Calculated properties

HZO (Pc), H interstitial defect, polar orthorhombic phase, alternating Hf and Zr (001) layers, charge state -1, C1 symmetry by RPBE at r2SCAN's lattice → length of the H–Zr bond at the defect center in a supercell of 96 lattice sites with single-k-point sampling 1.948 Å